Computed values

Formula  System  Functional  Remark  log10 of the equilibrium fractional coverage of the molecular (non-dissociated) precursor state at 250 °C, ignoring its reactions
a-HfO₂ (6.7 OH/nm²)  HfCl4 adsorbed on a full inhibitor layer of 1,2-ethanedithiol (bound by ethanedithiol + OH* → C2H5S2* + H2O; 3.3 per nm²), at a gas pressure of 10 Pa, in a 1.19 nm² simulation cell  transition-state theory on rev-vdW-DF2//r2SCAN+rVV10  not checked against measurements; one patch of a glass that a learned potential made; with estimated vibrations  -4.6
NH₂/NH-terminated amorphous Si₃N₄ (4.3 NH₂/nm², 4.3 NH/nm²)  bis(acetylacetonato)dicarbonylruthenium adsorbed, at a gas pressure of 10 Pa, in a 2.33 nm² simulation cell  transition-state theory on rev-vdW-DF2//r2SCAN+rVV10  not checked against measurements; one patch of a glass that a learned potential made; the slab has a lower form  -8.2